Calculated properties

crystal; space group; system; theory; result
HfNi3; Pm-3m; -; SCAN; "mean density of states in a window of roughly ±0.2 eV centred on EF 0.270 states/eV per atom; average vF 2.123 10⁵ m/s"
Cs3Au3P2; R-3m; -; rev-vdW-DF2; frequency of the lowest Γ-point optical mode (negative values denote imaginary frequencies) 36.74 cm-1
triclinic Lu3CuO6; No. 2; +3% uniaxial deformation along [100]; DD-r²SCANH+SOC; calculated minimum vertical band gap 2.802 eV
FrRuF6; R-3m; -; GGA-PBEsol; volume 19.4 Å3/atom